Simulation summary

Si₂H₆ adsorbed on the Si-terminated NiSi₂(111) surface pre-covered by 15.6 Ni nm⁻², A = 1.15 nm² by rev-vdW-DF2 (remark: the surface itself rearranges; an adsorbate has partly split) → shortest bond from adsorbate Si to surface Ni 2.24 Å, shortest bond from adsorbate Si to surface Si 2.73 Å, shortest bond from adsorbate H to surface Ni 1.56 Å, longest Si-H bond length within the adsorbate 1.72 Å, Si-Si bond length within the adsorbate 2.85 Å
hydroxylated (101) face of α-cristobalite SiO₂ with 4.9 OH nm⁻² present as single silanols, band of the O-H stretch of OH bonded to Hf and Si (one mode per cell) at the reacting site before the step O-Hf(NEtMe)(OH)2* + H2O → O-Hf(OH)3* + HNEtMe (earlier: Hf(NEtMe)4 binds at O-H and loses NEtMe as HNEtMe, then H2O replaces the grafted group's NEtMe with OH, releasing HNEtMe (twice)), simulation cell of 1.6 nm² by rev-vdW-DF2 (remark: not checked against measurements) → infrared intensity (per cell, field normal to the surface) 10 km/mol
non-crystalline MgAl₂O₄, one N2 molecule, most stable site in a single supercell, center 2.42 Å from the nearest unperturbed host atom, shortest guest–host distance d(N–Al) = 1.97 Å by rev-vdW-DF2 on r2SCAN+rVV10 geometries (remark: not checked against measurements; a learned potential made the glass; the gas is partly an ion, which semilocal DFT favours) → solution energy (from the free gas, negative if bound) 1.97 eV
wurtzite-type GaN with magnesium substituted on 25% and tin on 25% of the cation sites, stress-free, single Ga₂₄Mg₁₂Sn₁₂N₄₈ special quasirandom structure, collective polarization reversal through the hexagonal-BN-like intermediate by LDA (remark: the same calculation in r2SCAN+rVV10 missed its lab check; real films switch at far lower fields) → intrinsic coercive field from the path's steepest slope (forward) 28.0 MV/cm, intrinsic coercive field from the path's steepest slope (backward) 27.0 MV/cm
Si₀.₅Ge₀.₅(100)-p(2×2) (clean, asymmetric-dimer model), surface Si atom (bonded to 3 Ge, and to O of the adsorbate; 1.6 Å below the adsorbate-free surface's top heavy atom) beside adsorbed atomic O, adsorbate coverage of 0.82 per nm² by r2SCAN ΔSCF on r2SCAN+rVV10 geometries (remark: one random arrangement of the alloy; a bond of the surface opens) → core-level Si 2p3/2 binding energy (from the vacuum level of the adsorbate-free surface, calibrated to one measured line) 104.93 eV, core-level Si 2p3/2 binding-energy shift (relative to the substrate's own line) 0.72 eV, initial-state part of the Si 2p3/2 shift (relative to the substrate's own line) 0.54 eV, final-state (screening) part of the Si 2p3/2 shift (relative to the substrate's own line) 0.18 eV
β-Si3N4(10-10) with 4.5 NH2 and 4.5 NH per nm², etch step (*N)3Si(NH2) + HF(g) + HF(g) → (*N)3SiF + HF(g) + NH3(g) (HF replacing NH2, with a second HF as the proton's relay), 1.32 nm² cell by rev-vdW-DF2//r2SCAN+rVV10 (remark: not checked against measurements) → reaction energy (from the separated reactants to the separated products) -1.04 eV, reaction energy (from the separated reactants to the adsorbed products, before desorption) -1.80 eV, desorption energy of both gaseous products 0.77 eV
CH₃CH(CH₃)OH* → CH₃CH(CH₃)O* + H* step on the (0001) facet of Ru precovered with 0.6 p-cymene per nm², 1.59 nm² cell, cymene: p-cymene by harmonic transition-state theory on RPBE//rev-vdW-DF2 (remark: may be too fast, as any rise to the separated fragments isn't counted; the reactant is unbound in this method, so this means little) → log10 of the forward rate constant in s⁻¹ (200 °C) 6.6, log10 of the forward rate constant in s⁻¹ (300 °C) 7.7, log10 of the forward rate constant in s⁻¹ (400 °C) 8.5
HfZrO4 [P21], interstitial Li, an ordered alloy by HSE06 (remark: the carriers may be the host's own; a lower state may be missing; a further charge may be stable; this method missed its lab check) → highest stable charge 1 e, lowest stable charge 0.00 e
ordered Ga₀.₈₇₅Al₀.₁₂₅As [F4̄3m, #216], P_{Al} center, alloy with ordered site occupancies by DD-RSH-CAM → highest stable charge 2 e
amorphous In₂O₃ (a-In₂O₃), O atom (neighbours In at 2.12 Å (which has 6 O), In at 2.15 Å (6 O), In at 2.21 Å (6 O)), sample 5, generated by quenching, no defect introduced, smeared by 1 eV, energy axis anchored to the peak position measured for ZnO by r2SCAN with half a core hole (remark: such values missed their lab check; a learned potential made the glass) → onset of the O K-edge absorption (where the cross-section reaches 0.25 Mb) 531.21 eV, centroid of the O K-edge absorption (over 528 to 548 eV) 537.91 eV, peak energy of the O K-edge absorption (1st of 2 peaks) 533.4 eV, peak energy of the O K-edge absorption (2nd of 2 peaks) 537.8 eV
sublimation 1/3 Ga3(CH2SiMe3)6(N3)3(s) → GaC8H22N3Si2(g) (CH2SiMe3 has SMILES C[Si](C)(C)[CH2-]), molecular crystal, SG P1̄, 2 f.u./primitive cell by PBE0-D4//rev-vdW-DF2 (remark: the same calculation in rev-vdW-DF2 missed its lab check on differences between like compounds) → static sublimation energy (no vibrations) 150.8 kJ/mol, sublimation enthalpy at 298 K (estimated as the static energy minus 2RT) 145.8 kJ/mol
non-crystalline In-Zn oxide of metal composition In:Zn = 1:3, metal atom (of those within 4 Å) whose 1s level changes most at interstitial H (charge +1) by HSE06 ΔSCF on r2SCAN geometries (remark: not checked against measurements; a learned potential made the glass; without the cell's charged background, about 0.2 eV higher per unit of positive charge; some sites include a lasting rearrangement of the glass) → core-level In 3d binding-energy shift (relative to its element's mean in the defect-free film, mean over 6 sites where that is In) 0.19 eV, core-level In 3d binding-energy shift (relative to its element's mean in the defect-free film, lowest of 6 sites where that is In) -0.26 eV, core-level In 3d binding-energy shift (relative to its element's mean in the defect-free film, highest of 6 sites where that is In) 0.39 eV, core-level In 3d binding-energy shift (relative to its element's mean in the defect-free film, mean over the 3 sites where it's bonded to 5 O) 0.22 eV, core-level In 3d binding-energy shift (relative to its element's mean in the defect-free film, mean over the 3 sites where it's bonded to 6 O) 0.17 eV, core-level Zn 2p binding-energy shift (relative to its element's mean in the defect-free film, mean over 25 sites where that is Zn) 0.25 eV